CCC* dissociation into C2* and C* on Ru(10-15); RPBE//rev-vdW-DF2 (remark: not checked against measurements); ΔE_rxn (species adsorbed separately): -0.85 eV
reaction Mo(PhEt)2* → Mo(cyclo[C(CHCH3)CHCHCHCHCH])(PhEt)* + H* on Mo(110), PhEt: ethylbenzene; optB88-vdW//rev-vdW-DF2 (remark: this method puts whole depositions too far uphill); ΔE_rxn (species adsorbed separately): -3.21 eV